Calculated properties

At the DFT (r2SCAN) level, PdSiSe in Pca2_1, orthorhombic shows an electron band mass of 0.14 m0. According to r2SCAN+rVV10, Bi4Po2O9Br2 in P4mm, tetragonal has an electron band mass of 0.25 m0. According to DFT (r2SCAN), GdCu2O4 (gadolinium copper oxide) in I4_1/a, tetragonal has an electron band mass of 1.10 m0. According to r2SCAN+rVV10, C8H12Li2N2O13 in P2_1/m, monoclinic has an electron band mass of 2.90 m0.